Computed values

Al atom dissolved interstitially in amorphous Y2Si2O7, net charge +3, Fermi energy at midgap, cell average over ground-state sites by PBEsol on r²SCAN geometries (remark: not checked against measurements; a learned potential made the glass) => heat of solution relative to bulk Al -3.04 eV, E_sol vs. isolated Al atom -6.84 eV
polar orthorhombic (Pca21) HfO2 with Ce on 6.25% of the cation sites, (111) film at +3% biaxial strain, one quasi-random Hf30Ce2O64 cell, uniform polarization reversal through the tetragonal structure by r2SCAN (remark: the same calculation in r2SCAN+rVV10 missed its lab check; the tetragonal structure is distorted; real films switch at far lower fields) => intrinsic coercive field for forward switching, from the steepest slope of the energy path 11.0 MV/cm, backward intrinsic coercive field (maximum-slope estimate from the switching path) 21.6 MV/cm
monoclinic HfO2 [P21/c], Mg on Hf's site next to N on O's site, charge +2, at a 3-fold site of O, C1 symmetry by HSE06 at r²SCAN's lattice => minimum N-O bond distance at the defect site 1.302 Å
Al in place of one Ni atom in the top plane of the ferromagnetic Ni(100) surface by rev-vdW-DF2 (remark: this method missed its lab check on pure metals) => formation energy of substitutional Al on the Ni site, referenced to solid Al and ferromagnetic solid Ni -1.76 eV, impurity segregation energy, E(this site) − E(same site type 5.2 Å deep) -0.16 eV
a-InGaZnO4, O atom (bonded to 2 In and 1 Ga at 1.86 to 2.14 Å), defect-free, melt-quenched sample 1 by LAK on r²SCAN geometries (remark: such values missed their lab check; a learned potential made the glass; the sign means little, as η is near 1) => ¹⁷O quadrupole coupling C_Q (eQV_zz/h) 3.52 MHz
TiN (100), bare, reaction Ru(C6H6)(chd) → Ru(chd)* + C6H6* (and then C6H6 leaves to the gas; Ru(C6H6)(chd) = (benzene)(1,3-cyclohexadiene)ruthenium), supercell area of 1.16 nm² by r²SCAN+rVV10 => Ru-C interatomic distance at the TS geometry (min. of 6 bonds broken in the reaction) 2.53 Å, longest ruthenium–carbon distance in the transition state among the 6 such bonds broken in the reaction 4.86 Å, TS imaginary frequency (lower bound) 72 1/cm, ZPE(TS) − ZPE(separated reactants) -0.05 eV
slab of Si(110) whose top-layer atoms are each capped with one H, etch step (*Si)(*SiH)2SiF + HF(g) → (*Si)(*SiH)SiF2 + *SiH2 (HF breaking the Si-Si chain bond), in-plane cell area of 1.25 nm² by transition-state theory on RPBE//r²SCAN+rVV10 (remark: r2SCAN+rVV10 missed its lab check on barriers) => log10 of the reaction rate per free site in s⁻¹ from the gas phase at 1 Torr and 25 °C -26.8, log10 of the reaction rate per free site in s⁻¹ from the gas phase at 1 Torr and 250 °C -14.0, log10 of the reaction rate per free site in s⁻¹ from the gas phase at 1 Torr and 600 °C -7.1
thermal CoSi ALD on Co/Si-terminated CoSi(100) using the pulse sequence Co(iPr-dad)2/SiHCl3/H2, doses: 10 Pa for 2 s then 100 Pa for 10 s then 100 Pa for 10 s, with 5 s purges, iPr-dad: 1,4-diisopropyl-1,4-diazabutadiene by a mean-field microkinetic model on rev-vdW-DF2 (worse than guessing on published processes) (remark: this model missed its lab check; growth from the precursor alone may be false; the model has no sink for the precursor's carbon, so any that stays limits growth; no sign that the precursor is stable; some by-products' volatility is assumed; rests on which adsorbates are assumed to crowd each other; the precursor may go on decomposing, so the real window may end far lower; the film may be impure) => high-temperature end of the ALD window for a scan from 50 to 400 °C 400 °C
O vacancy in the near-interface region of SiO2 on polar-face 4H-SiC, d = 3.1 Å into a-SiO2 from interface 1, 4H-SiC(0001) Si face / a-SiO2, 2 Si nearest neighbors by HSE06 (remark: one site in one model; a metastable level; this method missed its lab check) => defect level (+2/+1) above E_V of 4H-SiC 1.15 eV, +2/+1 transition level below the CBM of 4H-SiC 1.98 eV, trap energy E_T − E_V for the +2/+1 transition, with respect to the a-SiO2 valence band 3.45 eV, E_CBM(a-SiO2) − ε(+2/+1) 4.02 eV, defect level (+1/0) above E_V of 4H-SiC 0.11 eV, +1/0 transition level below the CBM of 4H-SiC 3.03 eV
Ru(cod)(CO)3 adsorbed on Ru(0001), cod: 1,5-cyclooctadiene by RPBE//rev-vdW-DF2 (remark: the same calculation in rev-vdW-DF2 missed its lab check on binding energies; a ligand is bound by another atom than usual) => Gibbs free energy change on adsorption (harmonic) at 200 °C and 10 Pa 0.25 eV, Gibbs free energy change on adsorption (harmonic) at 300 °C and 10 Pa 0.59 eV, Gibbs free energy change on adsorption (harmonic) at 400 °C and 10 Pa 0.93 eV
silanol-terminated SiO2 (α-cristobalite, (101) face) with 4.9 single ≡Si–OH sites per nm², Hf atom (in C13H17Hf; bonded to 11 C, and to O of the surface) of the adsorbed product of the step O-H* + Hf(MeCp)2Me(OMe) → O-Hf(MeCp)2Me* + MeOH, areal coverage of 0.61 per square nanometer by r²SCAN on r²SCAN+rVV10 geometries (remark: the product may have lower forms) => Hf Bader charge (ground state) 2.22 e, Hf Bader charge (core-hole state, incl. hole charge) 2.13 e, Bader electrons gained by the adsorbate upon core-hole creation (overestimates the charge transfer) 0.17
cubic nickel disilicide (NiSi2) [Fm-3m], molybdenum substitutional on nickel by RPBE (remark: not checked against measurements) => trace of the relaxation volume tensor 6.8 Å³, slope of the defect formation energy versus biaxial strain in the (001) plane (tensile positive) -34 meV/%, ∂E_form/∂ε for [100] uniaxial loading with free lateral relaxation, tensile strain positive -10 meV/%